DFT results

According to r2SCAN, the asymmetric 107° grain boundary (3 1 -7)/(-1 -5 7) in C54 TiSi2 (with a the shortest axis and c the longest) has a radius of the largest sphere containing no nuclei of 2.22 angstrom.